Calculations on Pd₈AuTe₂(100) (#62) with r²SCAN yield a surface energy of 0.95 J/m². With r2SCAN+rVV10, we obtain for AgMg₂InS₄(112̄) (#8) a surface energy of 0.65 J/m². With r²SCAN, we obtain for the (100) surface of SrBi3 (Pm-3m) a surface energy of 0.40 J/m². Calculations on CsCl-type ScRh(111) with r²SCAN yield a surface energy of 2.01 J/m². With r2SCAN+rVV10, we obtain for BeCdPb₂As₄(100) (#121) a surface energy of 0.66 J/m². With r²SCAN, we obtain for BaNdAlO₄(110) (#107) a surface energy of 1.12 J/m². With r²SCAN, we obtain for CdAl₄P₄Se(112̄0) (#160) a surface energy of 0.81 J/m². With r²SCAN, we obtain for Y₃Sb₅O₁₂(100) (#217) a surface energy of 0.97 J/m².